DFT results

Compound  Case  Theory  Remark  Free-surface segregation energy, ΔE<sub>seg</sub>^FS, relative to substitutional solute in bulk Ir, for the lowest-energy site on either fracture surface (negative = segregation favored) [eV]
Cl at the Σ5 (001) twist grain boundary in fcc Ir  area per solute atom of 0.74 nm²  r2SCAN  not checked against measurements  -6.64